Calculated properties

| compound | case | functional | remark | result |
|---|---|---|---|---|
| BF3 adsorbed on a free monolayer of h-BN | coverage 0.74 per nm², intact | HSE06-D3//r2SCAN+rVV10 | not checked against measurements | adsorption energy, negative when adsorption is favourable -0.19 eV |
| CuCl on the Al-terminated (001) surface of θ-phase CuAl2 | - | rev-vdW-DF2 | this method missed its lab check; some starts fell apart, so it may be short-lived | surface binding energy of the adsorbate, E_b (negative if bound) -3.32 eV; formation energy (reference species: Cu(s), HCl(g), H2(g)) -1.24 eV |
| CH4* on Si-terminated IrSi(011) (setting with b < a < c) | - | r2SCAN+rVV10//rev-vdW-DF2 | the same calculation in rev-vdW-DF2 missed its lab check | surface binding energy of the adsorbate, E_b (negative if bound) -0.19 eV |
| RuCp2 adsorbed on bare TiN(100) | molecularly adsorbed at 0.86 per nm² | vdW-DF2 | the same calculation in r2SCAN+rVV10 missed its lab check | adsorption energy, negative when adsorption is favourable -0.50 eV |
| HfCp2Me2 adsorbed on amorphous HfO2 with 6.7 OH per nm² | molecularly adsorbed at 0.84 per nm² | HSE06-D3//r2SCAN+rVV10 | not checked against measurements; one small patch, and a learned potential made the glass | adsorption energy, negative when adsorption is favourable -1.51 eV |
| InMe2(OiPr) adsorbed on α-cristobalite SiO2(101) with 4.9 single silanols per nm² | coverage 0.61 per nm², intact | ωB97M-V//r2SCAN+rVV10 | the same calculation in r2SCAN+rVV10 missed its lab check; counts from the monomer, though the vapour can be largely dimers; at best metastable, as a reacted form is lower in r2SCAN+rVV10 | adsorption energy, negative when adsorption is favourable -1.64 eV |
| (CH3)3CNH2(ads) on Al3Ta(110) with Al termination | - | r2SCAN+rVV10//rev-vdW-DF2 | the same calculation in rev-vdW-DF2 missed its lab check | surface binding energy of the adsorbate, E_b (negative if bound) -1.26 eV; formation energy w.r.t. CH4(g) + NH3(g) + H2(g) 1.67 eV |
| CH2 adsorbed on Ru(0001), with a quarter layer of O in hcp hollows (2×2) | coverage 0.99 per nm², intact | rev-vdW-DF2 | not checked against measurements | adsorption energy, negative when adsorption is favourable -4.44 eV |
| C-precovered Rh(111) (4.0 C per nm²) with adsorbed HCOOH | A = 1.01 nm² | optB88-vdW//rev-vdW-DF2 | the same calculation in rev-vdW-DF2 missed its lab check on clean surfaces | surface binding energy of the adsorbate, E_b (negative if bound) -0.83 eV |
| SiMe3(OH) adsorbed on bare C54-TiSi2(001) | coverage 0.64 per nm², intact | r2SCAN+rVV10 | not checked against measurements; the thin slab distorts; the surface is metastable, as it has a lower form | adsorption energy, negative when adsorption is favourable -1.33 eV |
| GeCl4 adsorbate on a distorted, bare cubic TaN(100) slab | molecularly adsorbed at 0.65 per nm² | r2SCAN+rVV10 | this method missed its lab check; partly dissociated, with a bond stretched by over 18%; the thin slab distorts; the surface is metastable, as it has a lower form; at best metastable, as a reacted form is lower in r2SCAN+rVV10 | adsorption energy, negative when adsorption is favourable -6.35 eV |
| acetic acid adsorbed on bare amorphous InGaZnO4 | molecularly adsorbed at 0.86 per nm² | HSE06-D3//r2SCAN+rVV10 | not checked against measurements; one small patch, and a learned potential made the glass; at best metastable, as a reacted form is lower in r2SCAN+rVV10 | adsorption energy, negative when adsorption is favourable -1.71 eV |